Computed values

At the r²SCAN+SOC level, Ba2ZnSn (space group P2_1/m) (remark: doubtful: it includes the strain energy of another functional's geometry) shows an E_form of -0.54 eV per atom.
At the BEEF-vdW level, Ta2Ni2GeSi (space group Pmc21) (remark: doubtful: it includes the strain energy of another functional's geometry) shows an E_form of -0.52 eV per atom.
At the r²SCAN+D3(BJ) level, Ba4Cd4P4BrCl3 (space group R3m) (remark: doubtful: it includes the strain energy of another functional's geometry) shows an E_form of -1.36 eV per atom.
At the PET-OMat-S (machine-learned potential) level, TiTa6W5 (space group Immm) shows an E_form of -0.07 eV per atom.
According to DFT-r2SCAN, CaNi2Ga2 (space group P4/nmm) has an E_form of -0.45 eV per atom.
At the r²SCAN+D3(BJ) level, Hf3TiBr10I2 (space group Cm) shows an E_form of -1.65 eV per atom.
According to r²SCAN+rVV10, VB3 (space group C2/m) has an E_form of -0.56 eV per atom.
According to DFT-PBEsol, CaMg3CuSe5 (space group Imm2) has an E_form of -1.09 eV per atom.
At the DFT-HSE06 level, LaPtPdIn (space group R3m) (remark: doubtful: it includes the strain energy of another functional's geometry) shows an E_form of -1.02 eV per atom.
At the r²SCAN+SOC level, CsNa2Bi (space group Pmmn) shows an E_form of -0.51 eV per atom.
At the TM level, HfZr3O8 (space group P422) (remark: doubtful: it includes the strain energy of another functional's geometry) shows an E_form of -3.55 eV per atom.
According to DFT-r2SCAN, Sn4Ge4SeSTe6 (space group P-1) has an E_form of -0.14 eV per atom.